First-principles data

| compound | theory | remark | result |
|---|---|---|---|
| cubic ScPt(110) deposited on cubic CoCr₂O₄(110) | r2SCAN+rVV10 with HSE06 band edges | this method failed a lab check: a barrier's change between two metals on one substrate | Schottky barrier height for electrons 1.46 eV; Schottky barrier height for holes 2.39 eV |
| Pnna BiNbO4(010) on Fd-3m Si(110) | r2SCAN+rVV10 | - | work per unit area to separate the interface into two free surfaces 1.49 J/m2; shortest interatomic distance across the interface 1.62 Å; interface dipole Δ -2.79 eV |
| face-centered cubic Al(100) deposited on monoclinic Bi₂In₄S₉(100) | r2SCAN+rVV10 with HSE06 band edges | this method failed a lab check: a barrier's change between two metals on one substrate | Schottky barrier height for electrons -0.150 eV; Schottky barrier height for holes 2.45 eV |
| Cd₀.₈₇₅Zn₀.₁₂₅Te/Zn₀.₅Mg₀.₅S₀.₁₂₅Te₀.₈₇₅ interface on a (001) Zn₀.₂₅Cd₀.₇₅Te substrate | HSE06+SOC | - | CBM of the second layer relative to the first layer 0.607 eV; VBM of the first layer relative to the second layer 0.261 eV; theoretical band gap Eg of the first layer 1.30 eV; theoretical band gap Eg of the second layer 2.17 eV |
| Fm-3m AcH2(110) on F-43m InP(110) | r2SCAN+rVV10 with HSE06 band edges | this method failed a lab check: a barrier's change between two metals on one substrate | Schottky barrier height for electrons 0.0762 eV; Schottky barrier height for holes 1.31 eV |
| chalcopyrite AgAlTe₂(101)/rhombohedral AgInO₂(011̄2) interface | r2SCAN+rVV10 | - | work per unit area to separate the interface into two free surfaces 1.25 J/m2; shortest interatomic distance across the interface 1.77 Å; interface dipole Δ 0.536 eV |
| vertical MoSe₂/MoTe₂ heterostructure of monolayers | r2SCAN+rVV10 | - | binding energy between the layers 17.3 meV/Å^2; d_interlayer 3.70 Å; interface dipole Δ 0.0883 eV |
| lithiophosphate-structured Li₃PO₄(010)–Pt(111) interface | r2SCAN+rVV10 | - | vertical distance across the interface 2.47 Å |